Simulation summary

Within r²SCAN+rVV10, AgBr (100) (Fm-3m)/MoSe2 (0001) (P6_3/mmc) is found to have an ideal work of separation of 0.394 J m-2, a shortest distance across the interface of 3.31 Å and an interface dipole potential of 0.275 eV.

Within r²SCAN+rVV10 with HSE06 band edges, Ag (100) (Fm-3m) on top of Cu2CdGeTe4 (001) (I-42m) (remark: this method failed a lab check: a barrier's change between two metals on one substrate) is found to have a φBn of 0.131 eV and a φBp of 0.394 eV.

Within r²SCAN+rVV10, the Td-MoTe2–MoSSe monolayer (S side down) interface is found to have a work of separation without relaxation of 0.276 J m-2, an interlayer distance of 3.39 Å, a contact work function of 4.64 eV and a vacuum level (VL) shift due to the added sheet of -0.541 eV.

Within r²SCAN+rVV10, R-3 CaSnO3(01-12) on P63mc InN(10-10), fit 2 is found to have an ideal work of separation of 1.40 J m-2, a shortest distance across the interface of 2.13 Å and an interface dipole potential of -0.685 eV.

NaBr (100) (Fm-3m)/TaRuSb (110) (F-43m) was studied in r²SCAN+rVV10, where its ideal work of separation equals 0.520 J m-2, its shortest distance across the interface equals 2.85 Å and its interface dipole potential equals -1.44 eV.

C2221 Y3TaO7(110) on P42/nmc ZrO2(101) was studied in r²SCAN+rVV10, where its ideal work of separation equals 2.96 J m-2, its shortest distance across the interface equals 2.03 Å and its interface dipole potential equals -0.336 eV.

Within r²SCAN+rVV10, L12 ScAl3 is found to have a work of adhesion to Al(111) (r2SCAN+rVV10) of 2.42 J m-2, an interface energy with Al(111) (r2SCAN+rVV10) of 0.19 J m-2 and an adhesion-to-cohesion ratio for contact with aluminum (111) at the r²SCAN-rVV10 level of 1.103.

BN (0001) (P6_3/mmc)/NaF (100) (Fm-3m) was studied in r²SCAN+rVV10, where its ideal work of separation equals 0.288 J m-2, its shortest distance across the interface equals 2.99 Å and its interface dipole potential equals 0.0404 eV.

Within r²SCAN+rVV10, TiAl3 (001) (I4/mmm)/SnF3 (100) (Fm-3m) is found to have a shortest distance across the interface of 1.88 Å and an interface dipole potential of -0.852 eV.

the Nb (110)–WS2 monolayer interface was studied in r²SCAN+rVV10, where its work of separation without relaxation equals 1.89 J m-2, its interlayer distance equals 2.04 Å, its contact work function equals 4.68 eV and its vacuum level (VL) shift due to the added sheet equals -0.149 eV.

Sc4C3 (110) (I-43d)/PbSe (110) (Fm-3m) was studied in r²SCAN+rVV10, where its ideal work of separation equals 2.07 J m-2, its shortest distance across the interface equals 2.29 Å and its interface dipole potential equals -1.62 eV.

Pd(111) on NaF(001) (rock salt structure) was studied in r²SCAN+rVV10 (remark: this method failed a lab check: a work of adhesion's change between two substrates), where its ideal work of separation equals 0.500 J m-2, its W_adh (upper limit 2 × metal surface energy) equals 0.498 J m-2 and its equilibrium wetting angle θeq equals 137 deg.